When the reaction HBpin → B(pin)* + H* (HBpin = pinacolborane) on TiN(100) (clean surface) (cell footprint 1.16 nm²) is calculated with r2SCAN+rVV10, the B–H separation at the saddle point for the bond that breaks is 3.59 Å and the lower bound on the saddle-point imaginary frequency is 414 cm⁻¹.

We ran rev-vdW-DF2 on BHF on the (111) surface of rhodium (remark: this method missed its lab check; some starts fell apart, so it may be short-lived) and found that its formation energy E_f with respect to gaseous BH3, HF and H2 is -2.21 eV.

When a surface O atom (bonded to H and Si, and to Hf of the adsorbate; level with the adsorbate-free surface's top heavy atom) beside the adsorbed product of the step O-HfBr3* + H2O → O-HfBr2(OH)* + HBr (earlier: HfBr4 binds at O-H and loses Br as HBr) on (101) surface of α-cristobalite SiO2 with a single-silanol density of 4.9 nm⁻² (coverage 0.61 × 10¹⁴ cm⁻²) is calculated with r2SCAN ΔSCF on r2SCAN+rVV10 geometries (remark: its lab check passed, but had no case like this; the product may have lower forms), the O 1s XPS binding energy referred to the vacuum level of the surface before adsorption and calibrated to a single measured peak is 539.18 eV, the O 1s core-level shift with respect to the substrate line is 1.21 eV, the initial-state contribution to the O 1s core-level shift relative to the substrate peak is 0.97 eV and the final-state component of the O 1s CLS (referenced to the substrate line) is 0.24 eV.

When interstitial Ga in beta-gallium oxide (total magnetization (μB): 1 for q = +2, 0 for q = +1) is calculated with DFT-HSE06 (remark: one charge is never the lowest (negative U); such energies were too low in their lab check), the E_abs for electron photoemission to the conduction band from q = +1 (vertical) is 1.99 eV.